A Zn atom (neighbours O at 1.89, 1.94, 2.03 and 2.22 Å; nearest metal Ga at 3.22 Å; 2.47 Å from the defect) at interstitial H (charge +1; as a hydroxyl; nearest metals In at 2.5 Å, Zn at 2.5 Å, Zn at 2.5 Å, Ga at 2.9 Å and In at 3.2 Å) in amorphous In-Ga-Zn-O (In:Ga:Zn = 1:1:2) was studied in LAK on r²SCAN geometries (remark: such values missed their lab check; a learned potential made the glass), where its ⁶⁷Zn quadrupole coupling C_Q (eQV_zz/h) equals 29.8 MHz and its electric-field-gradient (EFG) asymmetry η equals 0.36.

Within r²SCAN+rVV10, the reaction Ru(acac)2(CO)2 → Ru(acac)2(CO)* + CO (Ru(acac)2(CO)2 = bis(acetylacetonato)dicarbonylruthenium) on Cu native-oxide surrogate, Cu2O(100) with 5.6 bridging OH per square nanometer (1.43 nm² cell) (remark: this method missed its lab check on barriers) is found to have an activation energy from the adsorbed state of 1.57 eV and an apparent activation energy relative to the separated reactants of 0.43 eV.

ZrCp2Me2 adsorbed on hydroxylated α-Al2O3(0001), with 15.3 bridging OH per nm² (coverage 0.73 per nm², intact) was studied in r²SCAN+rVV10, where its minimum nonbonded H(ads)···O(surf) distance equals 2.29 Å and its largest Zr-C bond length change upon adsorption equals 0.014 Å.

Ti(C2H5)Br3* decomposition to TiBr3* + C2H5* on an Al-terminated γ-TiAl(110) slab was studied in r²SCAN+rVV10//rev-vdW-DF2 (remark: the same calculation in rev-vdW-DF2 missed its lab check; the slab's lower magnetic state isn't used), where its energy barrier for the surface reaction from the adsorbed initial state equals 0.74 eV.

a Pt adatom on Ru(0001) (unreacted with the surface) was studied in PBEsol (remark: the same calculation in r2SCAN+rVV10 missed its lab check; the program warned about an electronic state), where its adsorption energy relative to the isolated gas-phase atom (positive = exothermic) equals 5.83 eV.

Within rev-vdW-DF2//r²SCAN+rVV10, the etch step (*N)3Si(OH) + H2O(g) → (*N)2Si(OH)2 + *NH (H2O breaking the Si-N back bond, with a neighbouring group of the surface as the proton's relay) on amorphous Si3N4 substrate covered with NH2 at 4.3 per nm² and NH at 4.3 per nm² (at the Si that starts bonded to O at 1.65, N at 1.74, N at 1.75 and N at 1.77 Å, whose 1.75 Å bond breaks, 1.16 nm² cell) (remark: not checked against measurements; one patch of a glass that a learned potential made; one site of one small amorphous model; the surface is metastable, as it has a lower form) is found to have an adsorption energy of the pre-reaction complex (negative if exothermic) of -0.55 eV and a net energy change from non-interacting reactants to product at the preferred site among those tested of -0.64 eV.

Within DD-PBE0, amorphous indium gallium oxide (In:Ga = 1:1 in atomic ratio) with interstitial oxygen (at a site where it rests at charge 0 as a peroxide ion, with O bonded to Ga at 1.93 Å, and O bonded to Ga at 1.87 Å, Ga at 1.91 Å, Fermi level at the conduction band minimum, against ½O2) (remark: a learned potential made the glass; not checked against measurements, and a related check on crystals missed; a single hole may be bound too weakly; one site in one model) is found to have an energy of formation for charge state -1 of 0.17 eV.

Within LDA on r²SCAN+rVV10 geometries, a substrate-free (010) film of beta-Ga2O3 (C2/m) made up of 10 cationic layers (indexed on a 12.2 × 3.0 × 5.8 Å cell, bare) (remark: not checked against measurements) is found to have a surface energy per unit area (mean of both faces) of 1.62 J/m2, an energy relative to the bulk β (C2/m) phase of 349.1 meV per cation and a magnitude of the vacuum-level step across the film of 0.00 eV.